DFT results

When I7Nb3S (C2/m) is calculated with r2SCAN+D4, at 0 K, by one route, the spontaneous polarization is 0 μC cm⁻².

When Bi12Mo3O36Te2W (P1) is calculated with r2SCAN, at 0 K, by one route, the spontaneous polarization is 57.5 μC cm⁻².

When Bi2ZnTiO6 (bismuth zinc titanium oxide) (Pc) is calculated with r2SCAN, at 0 K, by one route, the spontaneous polarization is 142.8 μC cm⁻².

When ilmenite-type O3TiZn (R-3) is calculated with r2SCAN, at 0 K, by one route, the spontaneous polarization is 0 μC cm⁻².

We ran r2SCAN+U, at 0 K, by one route on alpha-O8Pb3V2 and found that its spontaneous polarization is 22.7 μC cm⁻².

When CuNbO3 (R3c) is calculated with r2SCAN, at 0 K, by one route, the spontaneous polarization is 41.1 μC cm⁻².

We ran r2SCAN+U, at 0 K, by one route on β′-MoO3 and found that its spontaneous polarization is 0 μC cm⁻².

We ran r2SCAN+D4, at 0 K, by one route on I2NbS (P1) and found that its spontaneous polarization is 38.8 μC cm⁻².

When AlVO4 (Cmm2) is calculated with r2SCAN+U, at 0 K, by one route, the spontaneous polarization is 73.8 μC cm⁻².

When CIPS (CuInP2S6) (Cc) is calculated with r2SCAN+rVV10, at 0 K, by one route, the spontaneous polarization is 4.3 μC cm⁻². In experiments on it, the spontaneous polarisation is 3.01 μC/cm² (monoclinic layered, single crystal, 298 K, bulk crystal, out-of-plane polarisation).

We ran r2SCAN+D4, at 0 K, by one route on Bi2Ge3Se6 (Cm) and found that its spontaneous polarization is 42.6 μC cm⁻².

We ran r2SCAN+U, at 0 K, by one route on LiNbO3-type FeScO3 (R3c) and found that its spontaneous polarization is 101.4 μC cm⁻².

When O12PbSnSr2Ti4 (Pmm2) is calculated with r2SCAN, at 0 K, by one route, the spontaneous polarization is 117.1 μC cm⁻².

When BiFeO3 (bismuth iron oxide) (Cc) is calculated with r2SCAN+U, at 0 K, by one route, the spontaneous polarization is 150.9 μC cm⁻². Experiment gives BiFeO3 (phase not stated) a spontaneous polarisation of 100 μC/cm² (remanent, approximate).

When BaFe2Nb2O12Pb3 (P4_2nm) is calculated with r2SCAN+U, at 0 K, by one route, the spontaneous polarization is 76.1 μC cm⁻².

We ran r2SCAN, at 0 K, by one route on Li6Mg2O30Sb5Ta5 (P1) and found that its spontaneous polarization is 34.5 μC cm⁻².

When O5RbSbSi (Pna2_1) is calculated with r2SCAN, at 0 K, by one route, the spontaneous polarization is 11.3 μC cm⁻².

When Zn2MnO3 (zinc manganese oxide) (Cc) is calculated with r2SCAN+U, at 0 K, by one route, the spontaneous polarization is 81.5 μC cm⁻².

When SbO2 (Pna21) is calculated with r2SCAN, at 0 K, by one route, the spontaneous polarization is 5.8 μC cm⁻².

We ran r2SCAN, at 0 K, by one route on tetragonal O3PbTi and found that its spontaneous polarization is 116.5 μC cm⁻². Experimentally, it has a spontaneous polarisation of 75 μC/cm² (perovskite, 298 K).